formula & symmetry & system & experiment & theory & remark & magnetic moment [μB/atom] \\
\hline
La$_2$FeAlO$_6$ & I4/m, No. 87 & -1.5% equibiaxial strain in (001) & - & PBEsol+U & not the ground state & 0.50 \\
K3MgCoBiO6 & C2 & - & - & HSE06 & - & 0.25 \\
MnTe & Cmc2$_1$, No. 36 & (100)-plane biaxial strain: +2.4%, cell clamped out of plane & - & HSE06 & - & 0.00 \\
Sr$_2$CuAgF$_8$ & Fmmm, No. 69 & - & - & PBEsol & doubtful: two programs disagree under PBEsol & 0.17 \\
ZrTaCoSi2 & F222 & - & - & LDA & - & 0.27 \\
Sr$_2$RuBO$_6$ & Fm-3m, No. 225 & - & - & PBEsol & not the ground state & 0.12 \\
OsAgO$_4$ & I-4, No. 82 & - & - & r2SCAN & doubtful: it relaxed to a cell whose proportions differ from the given one's by over 8% & 0.16 \\
Co2NiAl2 & R3m & - & - & PBEsol+SOC & - & 0.40 \\
Fe3Ge & Pm-3m & - & saturation moment per atom = 1.65 μB (cubic L1_2 (ε1), 0 K) & N12-SX & - & 1.83 \\
TiPt2Se4Te2 & P-3m1 & +2% uniaxial strain along [11-20], other dimensions held & - & r2SCAN+D3(BJ) & - & 0.03 \\
CaNi$_4$O$_8$ & R-3m, No. 166 & - & - & v2-sregTM & - & 0.15 \\
BiFeO$_3$ & Pm, No. 6 & - & BiFeO3 (perovskite): saturation moment per atom = 0.01 μB (in a saturating field, 5 K, weak ferromagnetism of canted antiferromagnet, epitaxial film, SQUID magnetometry) & PBEsol & not the ground state & 0.95 \\